We ran GGA-PBEsol on PdSi2As2 in P2_1/c and found that its volumetric mass density is 5.72 g/cc and its D(EF) is 0.28 per eV per atom.
We ran r²SCAN, an upper bound on CdSnF4 in Aem2 and found that its energy gain from the polar distortion is 45.1 meV/atom and its polarisation switching energy barrier Eb is 45.1 meV/atom.
We ran r²SCAN+rVV10, for the best-conducting or the mean polarisation on SrSb4 in Im-3m and found that its lowest plasmon energy (best-conducting or mean polarization) is 4.38 eV.
When Ni6HgIn5 in Pmm2 is calculated with r²SCAN+rVV10, the calculated band gap is 0.0 eV.